* HfO2:Ce (Pca2₁, Ce on 6.25% of cation sites), polar-phase (111) in-plane lattice, ε_∥ = +3%, this phase in its lowest-energy epitaxial orientation, single quasirandom Hf30Ce2O64 supercell: r2SCAN+rVV10 mean Bader charge of Ce 2.42 e, mean Bader charge of Hf 2.73 e, mean Bader charge of O -1.36 e